First-principles data

* LuScCF2 [C2/m]: rev-vdW-DF2 (remark: doubtful: it includes the strain energy of another functional's geometry) energy of formation -2.51 eV/atom
* InBiCl6 [P312]: r2SCAN+D3(BJ) energy of formation -1.32 eV/atom
* Sr4PbTe3Se2 [Cm]: rev-vdW-DF2 (remark: doubtful: it includes the strain energy of another functional's geometry) energy of formation -1.62 eV/atom
* CaOs2As2 [I4/mmm]: SCAN (remark: doubtful: it includes the strain energy of another functional's geometry) energy of formation -0.36 eV/atom
* ordered Sc0.8Al0.2N [Immm]: OFR2 energy of formation -1.95 eV/atom
* ordered Ti0.25Hf0.75B [Pmm2]: GAM energy of formation -0.75 eV/atom
* Sn3Se2Te [P21/m]: BEEF-vdW (remark: doubtful: it includes the strain energy of another functional's geometry) energy of formation -0.38 eV/atom
* copper gallium diselenide (CuGaSe2) [I-42m]: r2SCAN meta-GGA energy of formation -0.45 eV/atom; vs experimental value: CuGaSe2 (I-42d): formation enthalpy -316.6 kJ/mol
* Si4GeSn3 [R3]: BLYP (remark: doubtful: it includes the strain energy of another functional's geometry) energy of formation 0.40 eV/atom
* Mn2W [C2/m]: r2SCAN meta-GGA (remark: doubtful) energy of formation 0.22 eV/atom
* LuHfN [P-6m2]: DFT-LDA energy of formation -1.40 eV/atom
* Sr3In2As4 [C2/m]: r2SCAN meta-GGA energy of formation -1.02 eV/atom
* Ti2PtPdGa2 [P-6m2]: GGA-PBEsol energy of formation -0.78 eV/atom
* ZrCo2BSi [I4mm]: GGA-PBEsol energy of formation -0.79 eV/atom
* YZrIn [I4mm]: HSE06 hybrid DFT energy of formation -0.31 eV/atom
* Co5Al4Ge [P4/mmm]: DFT-LDA (remark: doubtful: it includes the strain energy of another functional's geometry) energy of formation -0.51 eV/atom